HSE12s predicts that substitutional Pb on the In site (4-fold site) in a sheet of zinc indium sulfide (1 in 8) has a theoretical largest gap near E<sub>F</sub> of 1.434 eV and a theoretical energy of the lowest unoccupied state relative to the highest occupied state of 0.000 eV.